Relaxed structures from a DFT study of the reaction O-H* + Ti(OiPr)4 → O-Ti(OiPr)3* + iPrOH (first ligand exchange) on hydroxylated monoclinic ZrO2(-111), with 2.3 terminal OH, 2.3 bridging OH and 2.3 H2O per nm²

They can include metastable forms and reference structures, such as a clean host or a free molecule. Learned potentials proposed many of the starting structures, and made any amorphous part.

A slab (C9H44O87TiZr36), relaxed in r2SCAN+rVV10 with the first 54 atoms held:
177
Lattice="11.9703 0 0 -4.9808 11.1149 0 0 0 30" pbc="T T F"
H 5.86 0.413 6.001
H 0.212 4.119 6
H 6.529 7.819 6
H 2.756 1.686 6.136
H 9.077 5.382 6.142
H 3.428 9.094 6.138
O 3.111 2.58 6.241
H 2.304 3.185 6.204
O -2.541 6.278 6.242
H 8.622 6.88 6.203
O 3.781 9.988 6.242
H 2.974 10.592 6.203
O 6.649 0.411 6.551
O 0.999 4.117 6.552
O 7.317 7.815 6.551
H 7.423 2.475 6.791
H 1.771 6.178 6.793
H -3.879 9.885 6.791
O 7.936 3.178 7.227
O 2.284 6.882 7.227
O -3.366 10.587 7.227
O 10.723 0.509 7.805
O 5.073 4.215 7.805
O -0.578 7.92 7.805
O 4.259 0.51 7.94
O -1.391 4.214 7.941
O 4.928 7.92 7.941
Zr 9.599 2.321 8.351
Zr 3.822 2.596 8.441
Zr 3.948 6.026 8.35
Zr -1.828 6.301 8.441
Zr -1.702 9.731 8.35
Zr 4.492 10.006 8.441
O 8.315 0.715 8.514
O 2.665 4.42 8.515
O -2.986 8.125 8.513
Zr 6.312 0.16 8.611
O 1.773 2 8.566
Zr 0.662 3.865 8.612
O 8.094 5.705 8.568
Zr 6.982 7.569 8.611
O 2.442 9.41 8.565
Zr 0.514 0.441 8.912
Zr 6.833 4.146 8.912
Zr 1.183 7.851 8.912
O 5.869 2.146 9.228
O 0.219 5.851 9.228
O 6.539 9.556 9.228
O -0.573 2.288 9.497
O 5.747 5.994 9.497
O 0.096 9.698 9.497
O 8.567 3.174 9.825
O 2.917 6.88 9.825
O -2.733 10.584 9.825
O 3.772 2.881 10.49
O -1.884 6.604 10.489
O 4.444 10.311 10.493
O 6.666 0.201 10.883
O 1.026 3.887 10.876
O 7.349 7.612 10.881
O 0.224 0.33 11.049
O 6.545 4.041 11.048
O 0.888 7.751 11.05
Zr 5.521 2.039 11.397
Zr -0.135 5.748 11.395
Zr 6.187 9.455 11.403
O -1.399 4.155 11.65
O 4.92 7.87 11.646
O 4.245 0.457 11.686
Zr -0.256 2.338 11.656
Zr 6.067 6.053 11.653
Zr 0.407 9.764 11.703
O 9.735 1.736 11.83
Zr 8.591 3.555 11.844
O 4.092 5.439 11.832
Zr 2.936 7.263 11.83
O -1.566 9.142 11.847
Zr -2.709 10.949 11.857
Zr 8.468 0.157 12.072
Zr 2.822 3.858 12.06
Zr -2.826 7.557 12.083
O 2.463 9.278 12.427
O 1.795 1.834 12.463
O 8.119 5.567 12.452
O 7.308 1.996 12.613
O 1.663 5.705 12.579
O -3.991 9.411 12.629
O 4.578 3.001 12.977
O -1.093 6.683 12.967
O 5.231 10.423 12.984
O -0.258 2.676 13.687
O 6.087 6.422 13.676
O 0.408 10.096 13.74
O 8.921 3.595 13.995
O 3.279 7.313 13.972
O -2.373 10.973 14.091
O 8.108 0.048 14.247
O 2.462 3.776 14.189
O -3.147 7.474 14.266
Zr 2.165 9.14 14.538
Zr 1.487 1.757 14.583
Zr 7.827 5.456 14.579
Zr 2.019 5.725 14.841
O 0.927 7.555 14.836
Zr 7.684 2.029 14.878
O 6.571 3.907 14.872
O 0.017 5.139 14.928
O 6.329 8.886 14.911
Zr -3.656 9.423 14.919
O 0.245 0.184 14.968
O 5.681 1.485 15.039
Zr 4.521 3.36 14.999
Zr -1.11 6.945 15.034
Zr 5.172 10.712 15.028
Zr 5.044 7.294 15.139
Zr -1.276 3.562 15.166
Zr -0.622 11.098 15.28
O 4.078 5.402 15.527
O 9.726 1.665 15.558
O 3.252 1.81 15.633
O -2.395 5.353 15.696
O -1.505 8.997 15.744
O 3.929 9.09 15.681
O 0.414 2.744 16.268
O 6.71 6.43 16.261
O 1.062 9.934 16.258
H 0.927 3.472 16.669
H 7.221 7.147 16.682
O 1.706 5.416 16.896
O -4.074 9.119 16.928
H 1.533 10.509 16.876
O 7.39 1.976 16.955
O -0.448 7.068 17.108
O 5.262 3.464 17.213
H 5.597 4.372 17.247
O 5.838 10.659 17.248
H 6.087 2.882 17.265
H 0.353 6.515 17.274
H 6.648 10.042 17.259
H 11.18 0.429 17.395
H 2.525 5.389 17.402
O -1.026 10.913 17.405
H 8.19 1.991 17.486
Ti -0.637 8.946 17.621
H -3.37 9.079 17.602
H 2.451 8.267 17.748
H 1.538 0.823 17.798
H 3.807 1.762 17.926
C 3.607 0.797 18.39
H 9.127 6.204 18.436
H 2.777 10.63 18.486
C 2.126 0.717 18.712
O -2.041 8.693 18.745
O 0.771 8.877 18.743
H 7.695 7.189 18.799
C 2.152 8.565 18.763
H 4.019 9.577 19.147
C 8.6 6.751 19.222
C 2.949 9.793 19.168
H -3.104 10.885 19.193
H 5.541 0.713 19.341
H 1.852 1.535 19.383
H 1.78 6.538 19.414
C 4.486 0.654 19.617
H 3.436 7.107 19.699
C 2.383 7.398 19.71
C -2.467 7.83 19.799
H -0.712 6.587 19.887
H 8.306 6.048 20.004
H -0.668 10.816 20.122
H 2.664 10.109 20.174
H 4.269 1.464 20.316
C -1.281 7.247 20.544
H -3.048 8.46 20.487
H 2.113 7.677 20.731
H -0.617 8.035 20.896
H -1.633 6.672 21.402

A slab (C9H44O87TiZr36), relaxed in r2SCAN+rVV10 with the first 54 atoms held:
177
Lattice="11.9703 0 0 -4.9808 11.1149 0 0 0 30" pbc="T T F"
H 5.86 0.413 6.001
H 0.212 4.119 6
H 6.529 7.819 6
H 2.756 1.686 6.136
H 9.077 5.382 6.142
H 3.428 9.094 6.138
O 3.111 2.58 6.241
H 2.304 3.185 6.204
O -2.541 6.278 6.242
H 8.622 6.88 6.203
O 3.781 9.988 6.242
H 2.974 10.592 6.203
O 6.649 0.411 6.551
O 0.999 4.117 6.552
O 7.317 7.815 6.551
H 7.423 2.475 6.791
H 1.771 6.178 6.793
H -3.879 9.885 6.791
O 7.936 3.178 7.227
O 2.284 6.882 7.227
O -3.366 10.587 7.227
O 10.723 0.509 7.805
O 5.073 4.215 7.805
O -0.578 7.92 7.805
O 4.259 0.51 7.94
O -1.391 4.214 7.941
O 4.928 7.92 7.941
Zr 9.599 2.321 8.351
Zr 3.822 2.596 8.441
Zr 3.948 6.026 8.35
Zr -1.828 6.301 8.441
Zr -1.702 9.731 8.35
Zr 4.492 10.006 8.441
O 8.315 0.715 8.514
O 2.665 4.42 8.515
O -2.986 8.125 8.513
Zr 6.312 0.16 8.611
O 1.773 2 8.566
Zr 0.662 3.865 8.612
O 8.094 5.705 8.568
Zr 6.982 7.569 8.611
O 2.442 9.41 8.565
Zr 0.514 0.441 8.912
Zr 6.833 4.146 8.912
Zr 1.183 7.851 8.912
O 5.869 2.146 9.228
O 0.219 5.851 9.228
O 6.539 9.556 9.228
O -0.573 2.288 9.497
O 5.747 5.994 9.497
O 0.096 9.698 9.497
O 8.567 3.174 9.825
O 2.917 6.88 9.825
O -2.733 10.584 9.825
O 3.772 2.88 10.49
O -1.884 6.603 10.488
O 4.443 10.311 10.493
O 6.666 0.202 10.883
O 1.026 3.886 10.875
O 7.349 7.612 10.881
O 0.224 0.33 11.048
O 6.545 4.041 11.048
O 0.888 7.752 11.05
Zr 5.521 2.039 11.397
Zr -0.135 5.747 11.393
Zr 6.186 9.455 11.404
O 4.921 7.871 11.647
O 4.245 0.457 11.686
Zr -0.256 2.338 11.656
O -1.399 4.155 11.651
Zr 6.067 6.052 11.654
Zr 0.407 9.764 11.703
O 9.734 1.737 11.829
Zr 8.591 3.555 11.845
O 4.092 5.439 11.831
Zr 2.936 7.264 11.83
O -1.566 9.142 11.849
Zr -2.709 10.95 11.856
Zr 8.467 0.157 12.073
Zr 2.822 3.857 12.059
Zr -2.827 7.556 12.081
O 2.463 9.279 12.428
O 1.794 1.834 12.463
O 8.118 5.567 12.452
O 7.308 1.996 12.615
O 1.664 5.704 12.577
O -3.991 9.412 12.629
O 4.579 3.001 12.977
O -1.094 6.681 12.964
O 5.231 10.427 12.983
O -0.259 2.674 13.688
O 6.086 6.417 13.678
O 0.41 10.1 13.741
O 8.921 3.595 13.997
O 3.282 7.312 13.972
O -2.375 10.975 14.088
O 8.108 0.047 14.249
O 2.461 3.776 14.188
O -3.148 7.473 14.261
Zr 2.165 9.139 14.54
Zr 1.486 1.756 14.583
Zr 7.826 5.459 14.582
Zr 2.02 5.725 14.837
O 0.926 7.554 14.814
Zr 7.685 2.03 14.881
O 6.572 3.908 14.878
O 0.019 5.139 14.928
O 6.323 8.885 14.898
Zr -3.66 9.421 14.913
O 0.245 0.182 14.977
O 5.682 1.484 15.042
Zr 4.522 3.36 14.998
Zr -1.11 6.947 15.029
Zr 5.17 10.711 15.029
Zr 5.044 7.293 15.141
Zr -1.275 3.563 15.167
Zr -0.624 11.097 15.277
O 4.078 5.399 15.527
O 9.727 1.664 15.559
O 3.252 1.81 15.629
O -2.392 5.357 15.694
O -1.515 9.001 15.737
O 3.927 9.088 15.684
O 0.416 2.744 16.27
O 6.715 6.442 16.266
O 1.054 9.918 16.267
H 0.928 3.472 16.67
H 7.21 7.182 16.674
O 1.708 5.432 16.895
O 7.877 9.074 16.918
H 1.525 10.492 16.885
O 7.391 1.981 16.958
O -0.418 7.09 17.087
O 5.258 3.459 17.215
O 5.834 10.641 17.25
H 6.085 2.88 17.267
H 5.59 4.368 17.253
H 0.38 6.531 17.257
H 6.636 10.014 17.257
H 11.187 0.406 17.402
H 2.524 5.408 17.404
O -1.027 10.92 17.402
H 8.191 1.996 17.491
Ti -0.653 8.949 17.619
H -3.377 9.038 17.58
H 1.525 0.776 17.838
H 2.392 8.205 17.802
H 3.767 1.771 17.896
H 8.781 6.301 18.34
C 3.605 0.809 18.38
H 2.791 10.561 18.517
C 2.135 0.699 18.74
O -2.08 8.673 18.699
C 2.095 8.523 18.812
O 0.726 8.881 18.779
H -1.65 6.01 19.15
H 3.992 9.478 19.203
C 2.93 9.729 19.211
H -3.063 10.868 19.24
H 5.567 0.807 19.273
C -2.659 6.402 19.288
H 1.857 1.521 19.404
H 1.634 6.523 19.481
C 4.524 0.71 19.582
C -2.607 7.852 19.737
H 3.312 7.02 19.772
C 2.273 7.358 19.772
H -3.633 8.21 19.909
H 8.797 5.802 20.042
H -0.575 10.871 20.099
H 2.646 10.066 20.21
H 4.298 1.518 20.281
H -0.756 7.742 20.824
H 2.01 7.663 20.788
C -1.79 8.043 21
H -1.796 9.089 21.311
H -2.2 7.438 21.811

A slab (C9H44O87TiZr36), relaxed in r2SCAN+rVV10 with the first 54 atoms held:
177
Lattice="11.9703 0 0 -4.9808 11.1149 0 0 0 30" pbc="T T F"
H 5.86 0.413 6.001
H 0.212 4.119 6
H 6.529 7.819 6
H 2.756 1.686 6.136
H 9.077 5.382 6.142
H 3.428 9.094 6.138
O 3.111 2.58 6.241
H 2.304 3.185 6.204
O -2.541 6.278 6.242
H 8.622 6.88 6.203
O 3.781 9.988 6.242
H 2.974 10.592 6.203
O 6.649 0.411 6.551
O 0.999 4.117 6.552
O 7.317 7.815 6.551
H 7.423 2.475 6.791
H 1.771 6.178 6.792
H -3.879 9.885 6.791
O 7.936 3.178 7.227
O 2.284 6.882 7.227
O -3.366 10.587 7.227
O 10.723 0.509 7.805
O 5.073 4.215 7.805
O -0.578 7.92 7.805
O 4.259 0.51 7.94
O -1.391 4.214 7.941
O 4.928 7.92 7.941
Zr 9.599 2.321 8.351
Zr 3.822 2.596 8.441
Zr 3.948 6.026 8.35
Zr -1.828 6.301 8.441
Zr -1.702 9.731 8.35
Zr 4.492 10.006 8.441
O 8.315 0.715 8.514
O 2.665 4.42 8.515
O -2.986 8.125 8.513
Zr 6.312 0.16 8.612
O 1.773 2 8.566
Zr 0.662 3.864 8.612
O 8.094 5.704 8.568
Zr 6.982 7.569 8.612
O 2.442 9.41 8.565
Zr 0.514 0.441 8.912
Zr 6.834 4.146 8.912
Zr 1.183 7.85 8.912
O 5.869 2.146 9.228
O 0.219 5.851 9.228
O 6.539 9.556 9.228
O -0.573 2.288 9.497
O 5.747 5.994 9.497
O 0.096 9.698 9.497
O 8.567 3.174 9.825
O 2.917 6.88 9.825
O -2.733 10.584 9.825
O 3.771 2.88 10.49
O -1.884 6.603 10.489
O 4.443 10.31 10.493
O 6.665 0.202 10.883
O 1.026 3.887 10.876
O 7.349 7.612 10.881
O 0.224 0.33 11.048
O 6.545 4.041 11.048
O 0.888 7.751 11.05
Zr 5.52 2.038 11.396
Zr -0.135 5.747 11.394
Zr 6.186 9.454 11.403
O 4.92 7.87 11.646
O 4.244 0.457 11.687
Zr -0.256 2.337 11.656
O -1.399 4.155 11.651
Zr 6.068 6.052 11.653
Zr 0.406 9.764 11.702
O 9.735 1.736 11.829
Zr 8.591 3.555 11.844
O 4.092 5.438 11.83
Zr 2.935 7.263 11.83
O -1.567 9.142 11.846
Zr -2.71 10.949 11.856
Zr 8.468 0.157 12.071
Zr 2.822 3.858 12.059
Zr -2.826 7.557 12.082
O 2.462 9.278 12.427
O 1.794 1.833 12.464
O 8.118 5.567 12.452
O 7.308 1.996 12.613
O 1.663 5.705 12.579
O -3.991 9.411 12.629
O 4.579 3.003 12.976
O -1.092 6.683 12.967
O 5.231 10.425 12.983
O -0.259 2.673 13.687
O 6.085 6.418 13.676
O 0.407 10.094 13.74
O 8.921 3.594 13.995
O 3.279 7.312 13.971
O -2.375 10.973 14.09
O 8.106 0.047 14.246
O 2.461 3.776 14.188
O -3.147 7.475 14.264
Zr 2.164 9.14 14.538
Zr 1.486 1.756 14.583
Zr 7.826 5.456 14.579
Zr 2.02 5.725 14.841
O 0.927 7.554 14.837
Zr 7.683 2.027 14.877
O 6.572 3.906 14.876
O 0.017 5.138 14.928
O 6.327 8.885 14.905
Zr -3.659 9.422 14.916
O 0.244 0.183 14.972
O 5.679 1.484 15.034
Zr 4.521 3.359 14.998
Zr -1.11 6.945 15.033
Zr 5.171 10.712 15.028
Zr 5.044 7.293 15.138
Zr -1.276 3.562 15.165
Zr -0.624 11.097 15.278
O 4.078 5.401 15.527
O 9.725 1.663 15.558
O 3.251 1.809 15.631
O -2.395 5.355 15.694
O -1.505 8.997 15.744
O 3.928 9.09 15.68
O 0.415 2.745 16.268
O 6.711 6.436 16.259
O 1.061 9.935 16.258
H 0.927 3.474 16.668
H 7.22 7.161 16.67
O 1.708 5.415 16.896
O 7.89 9.098 16.924
H 1.532 10.514 16.872
O 7.385 1.964 16.954
O -0.447 7.069 17.11
O 5.26 3.454 17.213
O 5.835 10.648 17.248
H 6.086 2.871 17.263
H 5.596 4.362 17.252
H 0.354 6.517 17.276
H 6.642 10.027 17.257
H 11.181 0.416 17.401
H 2.528 5.386 17.399
O -1.027 10.916 17.403
H 8.186 1.976 17.485
Ti -0.638 8.947 17.62
H -3.375 9.061 17.596
H 1.527 0.807 17.774
H 2.47 8.311 17.77
H 3.788 1.764 17.921
C 3.59 0.797 18.384
H -2.731 6.169 18.474
H 2.741 10.673 18.531
C 2.107 0.709 18.694
O -2.045 8.696 18.74
O 0.766 8.886 18.746
H 7.754 7.094 18.766
C 2.151 8.595 18.783
C 8.664 6.711 19.228
H 3.995 9.636 19.199
C 2.922 9.834 19.208
H -3.121 10.877 19.176
H 5.516 0.728 19.353
H 1.822 1.528 19.358
H 1.814 6.555 19.407
C 4.459 0.662 19.619
H 3.447 7.161 19.737
C 2.387 7.426 19.725
C -2.473 7.845 19.803
H 8.376 6.017 20.021
H -0.669 6.684 19.992
H -0.693 10.823 20.123
H 2.618 10.136 20.213
H 4.229 1.47 20.316
H -3.104 8.468 20.451
C -1.289 7.339 20.605
H 2.086 7.689 20.74
H -0.671 8.166 20.953
H -1.645 6.776 21.471

A slab (C9H44O87TiZr36), relaxed in r2SCAN+rVV10 with the first 54 atoms held:
177
Lattice="11.9703 0 0 -4.9808 11.1149 0 0 0 30" pbc="T T F"
H 5.86 0.413 6.001
H 0.212 4.119 6
H 6.529 7.819 6
H 2.756 1.686 6.136
H 9.077 5.382 6.142
H 3.428 9.094 6.138
O 3.111 2.58 6.241
H 2.304 3.185 6.204
O -2.541 6.278 6.242
H 8.622 6.88 6.203
O 3.781 9.988 6.242
H 2.974 10.592 6.203
O 6.649 0.411 6.551
O 0.999 4.117 6.552
O 7.317 7.815 6.551
H 7.423 2.475 6.791
H 1.771 6.178 6.793
H -3.879 9.885 6.791
O 7.936 3.178 7.227
O 2.284 6.882 7.227
O -3.366 10.587 7.227
O 10.723 0.509 7.805
O 5.073 4.215 7.805
O -0.578 7.92 7.805
O 4.259 0.51 7.94
O -1.391 4.214 7.941
O 4.928 7.92 7.941
Zr 9.599 2.321 8.351
Zr 3.822 2.596 8.441
Zr 3.948 6.026 8.35
Zr -1.828 6.301 8.441
Zr -1.702 9.731 8.35
Zr 4.492 10.006 8.441
O 8.315 0.715 8.514
O 2.665 4.42 8.515
O -2.986 8.125 8.513
Zr 6.312 0.16 8.611
O 1.773 2 8.566
Zr 0.662 3.865 8.612
O 8.094 5.705 8.568
Zr 6.982 7.569 8.611
O 2.442 9.41 8.565
Zr 0.514 0.441 8.912
Zr 6.833 4.146 8.912
Zr 1.183 7.851 8.912
O 5.869 2.146 9.228
O 0.219 5.851 9.228
O 6.539 9.556 9.228
O -0.573 2.288 9.497
O 5.747 5.994 9.497
O 0.096 9.698 9.497
O 8.567 3.174 9.825
O 2.917 6.88 9.825
O -2.733 10.584 9.825
O 3.784 2.922 10.493
O -1.867 6.633 10.49
O 4.451 10.33 10.493
O 6.684 0.213 10.876
O 1.033 3.91 10.875
O 7.352 7.615 10.878
O 0.221 0.34 11.049
O 0.888 7.748 11.05
O 6.541 4.041 11.053
Zr 5.521 2.043 11.396
Zr -0.133 5.75 11.397
Zr 6.189 9.456 11.399
O 4.24 0.456 11.587
O -1.412 4.161 11.587
O 4.912 7.868 11.608
Zr -0.258 2.357 11.659
Zr 6.064 6.059 11.663
Zr 0.416 9.766 11.655
Zr 8.592 3.568 11.843
Zr 2.938 7.273 11.839
Zr -2.709 10.977 11.845
O 9.748 1.743 11.883
O 4.099 5.437 11.882
O -1.544 9.145 11.898
Zr 8.472 0.154 12.087
Zr 2.819 3.855 12.08
Zr -2.83 7.561 12.08
O 1.783 1.871 12.435
O 8.113 5.576 12.437
O 2.459 9.285 12.428
O 7.315 2.008 12.627
O 1.663 5.706 12.607
O -3.985 9.419 12.609
O 4.536 2.913 13.003
O -1.125 6.613 12.997
O 5.222 10.37 12.992
O -0.196 2.845 13.674
O 6.117 6.513 13.676
O 0.48 10.277 13.664
O 8.961 3.648 14.001
O 3.293 7.349 13.974
O -2.358 11.067 13.992
O 8.118 0.071 14.253
O 2.468 3.777 14.253
O -3.17 7.485 14.252
Zr 1.53 1.789 14.573
Zr 7.844 5.485 14.571
Zr 2.182 9.183 14.566
O 6.549 3.935 14.722
O 0.867 7.64 14.659
Zr 2.047 5.792 14.842
O 0.252 0.219 14.852
Zr 7.71 2.082 14.855
Zr -3.606 9.479 14.863
Zr 4.54 3.337 15.027
Zr -1.115 7.045 15.029
Zr 5.202 10.727 15.034
O 6.38 8.891 15.051
O 5.758 1.511 15.206
Zr -1.244 3.619 15.182
O 0.092 5.208 15.172
Zr 5.05 7.319 15.156
Zr -0.568 11.031 15.164
O 9.757 1.66 15.495
O 4.102 5.379 15.469
O -1.552 9.135 15.503
O 3.289 1.71 15.689
O -2.373 5.431 15.691
O 3.936 9.113 15.663
O 0.36 2.638 16.267
O 6.679 6.357 16.293
O 1.034 10.02 16.264
H -0.015 1.891 16.751
O 2.064 6.501 16.821
H 7.211 6.994 16.791
O 7.691 2.592 16.919
H 1.623 10.529 16.858
O -3.842 9.447 16.953
H 5.549 4.618 17.123
H -0.141 8.292 17.127
H 6.217 3.223 17.204
O 5.322 3.675 17.183
H 0.609 6.935 17.193
O -0.323 7.339 17.167
O 5.869 10.639 17.214
H 6.788 10.225 17.291
H 2.666 6.048 17.417
H -3.032 9.423 17.468
H 10.778 0.34 17.748
O 2.901 11.087 18.105
H 3.221 9.087 18.157
Ti 8.376 1.726 18.314
O 10.22 1.895 18.519
H 0.812 1.159 18.709
H -0.337 3.349 18.754
H 0.833 9.631 18.783
C 2.982 9.881 18.875
C -0.76 2.522 19.339
C 1.635 9.602 19.52
H 5.05 10.122 19.456
C 0.347 1.52 19.63
H 4.944 2.931 19.572
H 5.179 1.185 19.694
O 7.562 2.322 19.783
C 4.078 9.973 19.922
H 1.636 8.612 19.98
H -0.051 0.665 20.182
H 1.13 1.987 20.23
C 5.214 2.122 20.252
H 1.425 10.344 20.296
H 9.811 3.796 20.382
H 4.113 9.051 20.508
C -1.372 3.077 20.611
H 3.875 10.801 20.609
C 6.604 2.352 20.821
H 6.497 4.499 20.858
H 4.479 2.071 21.058
H 10.164 2.273 21.21
H -0.605 3.58 21.204
H 6.851 1.539 21.519
C 6.715 3.681 21.549
H 7.721 3.821 21.946
H 6.005 3.724 22.376
